Calculations on HF/Si(100) at a coverage of 0.8 HF per nm², starting from the clean p(2×2) buckled-dimer surface (1.18 nm² surface cell) with r2SCAN+rVV10 (remark: from a provisional projection) yield a mean ICOHP of the intact back bonds to Si before the modification (surface Si bonded to 1 F of the added atoms) of -5.43 eV and a mean ICOHP of the intact back bonds to Si after the modification (surface Si bonded to 1 F of the added atoms) of -5.47 eV.
With r2SCAN+SOC + Boltzmann transport with a constant mean free path, we obtain for HfPtAl [P-62c] (r2SCAN structure) (remark: the same calculation in r2SCAN missed its lab check; so anisotropic that a polycrystal's value can lie far from the mean) an ordinary weak-field Hall coefficient at 295 K (negative if electron-like) (field along a) of 1.39 ×10⁻¹⁰ m³/C, an ordinary weak-field Hall coefficient at 295 K (negative if electron-like) (field along c) of 22.4 ×10⁻¹⁰ m³/C and an ordinary weak-field Hall coefficient at 295 K (negative if electron-like) (averaged over directions) of 8.41 ×10⁻¹⁰ m³/C.
Calculations on perovskite (SrTiO3)_8 containing 4 substitutional Ba at Sr positions (one quasi-random cell, (001) film at -1% biaxial strain, space group P42mc, pseudocubic axes a ≤ b) with DFT (LDA) (remark: not checked against measurements; for one orientation of the dopants) yield a lattice constant a of 3.862 Å, a lattice constant b of 3.862 Å, a lattice constant c of 3.950 Å, a volume per formula unit of 58.92 Å³ and a mean bond angle at the anions that join octahedra of 174.7 degrees.
Calculations on C on Si's site near the interface of nitrided SiO2 on 4H-SiC(11-20) (3.7 Å into the 4H-SiC from interface 2, at a site bonded to 4 C) with hybrid DFT (HSE06) (remark: one site in one model; one charge is only metastable; this method missed its lab check) yield a transition level above valence band of amorphous SiO2 (0/-1) of 5.91 eV, a transition level below conduction band of amorphous SiO2 (0/-1) of 1.56 eV, a transition level above valence band of 4H-SiC (-1/-2) of 3.38 eV, a transition level below conduction band of 4H-SiC (-1/-2) of -0.24 eV, a transition level above valence band of amorphous SiO2 (-1/-2) of 5.97 eV and a transition level below conduction band of amorphous SiO2 (-1/-2) of 1.50 eV.
Calculations on layered hexagonal (held flat) AlN with Sc on 16.7% of the cation sites (clamped to the wurtzite phase's (0001) plane at -2% biaxial strain, one quasi-random Al40Sc8N48 cell) with DFT (PBEsol) (remark: the same calculation in HSE06 missed its lab check) yield a calculated band gap (counting any defect levels) of 2.00 eV.
With r2SCAN ΔSCF on r2SCAN+rVV10 geometries, we obtain for an In atom (bonded to 2 O of the surface) of intact adsorbed InCp on amorphous InGaZnO4 with 6.9 OH per nm² (coverage 0.86 per nm²) (remark: not checked against measurements; one small patch, and a learned potential made the glass; the surface is metastable, as it has a lower form; partly dissociated, with a bond stretched by over 18%) a core-level In 3d5/2 binding-energy shift (relative to In bonded to 5 C in gaseous InCp) of -1.11 eV, an initial-state part of the In 3d5/2 shift (relative to In bonded to 5 C in gaseous InCp) of -0.04 eV and a final-state (screening) part of the In 3d5/2 shift (relative to In bonded to 5 C in gaseous InCp) of -1.07 eV.
Calculations on tetrakis(dimethylamido)hafnium adsorbed on a full inhibitor layer of butanal (bound by butanal → C4H7O* + ½ H2; 5.9 per nm²), less one molecule per cell, on clean molybdenum (110) surface (1.54 nm² supercell) with r2SCAN+rVV10 yield a shortest distance from the molecule's Hf to an inhibitor's H of 3.36 Å, a height of the precursor's Hf above the undisturbed layer's top heavy atom of 2.4 Å and a net Bader charge of the adsorbed molecule of 0.02 e.
With transition-state theory on rev-vdW-DF2//r2SCAN+rVV10, we obtain for bis(ethylcyclopentadienyl)ruthenium adsorbed on a full inhibitor layer of trichloro(propyl)silane (bound by Si(nPr)Cl3 → SiC3H7Cl* + 2 Cl*; 1.3 per nm²) on clean ruthenium (0001) surface (1.57 nm² supercell) (remark: not checked against measurements; with estimated vibrations) a Arrhenius activation energy of molecular desorption (250 °C) of 1.59 eV, a log10 of the rate constant of molecular desorption in s⁻¹ (150 °C) of -0.4, a log10 of the rate constant of molecular desorption in s⁻¹ (250 °C) of 3.2 and a log10 of the rate constant of molecular desorption in s⁻¹ (350 °C) of 5.6.
Calculations on the wet-etch step in which HCl in water breaks the Si-O bond of the SiO2 cluster model Si(OH)F2-OSiH3 (associative route in 1 M pre-associated etchant with 3 extra explicit solvent waters, an alternative to the lowest-lying route located) with ωB97M-V/C-PCM//B3LYP-D4 (remark: this method missed its lab check) yield a Gibbs energy barrier at 25 °C (largest rise from the reactants or any minimum reached first) of 83.2 kJ/mol.
Calculations on the gas-phase dissociative ionization e⁻ + SiH(NEt2)2 → Si(NEt2)2 + H⁺ + 2 e⁻ with PBE0-D3(BJ)//ωB97X-D3(BJ) (remark: not checked against measurements) yield a thermochemical threshold energy at 0 K of 15.60 eV.
With r2SCAN + Kubo-Greenwood on PBEsol geometries, we obtain for randomly distributed Al_Pt substitutional defects in Pt2Al3 [P-3m1] (Pt-site fraction 15%, overall site fraction 6.0/100, no phonons, direction-averaged) (remark: not checked against measurements) a residual resistivity of 80.1 μΩ cm and a residual resistivity per defect concentration of 13 μΩ cm per % of sites.
Calculations on P_Ru at the Σ5 (310)[001] STGB of CsCl-type RuAl (substitutional at the most open Ru site, one solute per 0.84 nm²) with DFT (r2SCAN) (remark: not checked against measurements) yield a segregation energy from a substitutional site in bulk RuAl (negative if bound) of -2.39 eV.
With DFT (r2SCAN), we obtain for the complex formed by aluminum replacing zinc and magnesium replacing zinc in zinc oxide (ZnO) (charge +1, atom: O with 1 Al at 1.79 Å, 1 Mg at 2.01 Å and 2 Zn at 2.05 Å, 1.8 Å from the defect) a Bader charge of O (ground state) of -1.51 e and a change in the Bader charge of O (from the perfect crystal) of -0.24 e.
With DFT (r2SCAN), we obtain for an O atom (bonded to 1 Ga and 3 Zn at 1.83 to 2.11 Å) in amorphous In-Ga-Zn oxide (In:Ga:Zn = 3:1:2) (defect-free, quenched sample 7) (remark: such values missed their lab check; a learned potential made the glass) a quadrupole coupling C_Q of ¹⁷O of 1.81 MHz and a field-gradient asymmetry η of 0.84.
With TASK on r2SCAN+rVV10 geometries, we obtain for Nb-doped 2H-MoS2 (P63/mmc, 12.5% of Mo sites substituted, 2.3×10²¹ cm⁻³) (layered bulk crystal, periodic neutral dopants, pristine r2SCAN+rVV10 cell, no SOC) (remark: not checked against measurements) a Fermi level below the valence band edge (undoped host with as many holes in jellium) of 0.735 eV.
Calculations on F on C's site in 4H-SiC [P63mc] (4H polytype, charge -1, Cs symmetry) with DFT (r2SCAN) yield a bond length F-Si (at the defect) of 1.627 Å and a net spin moment of 0 μB.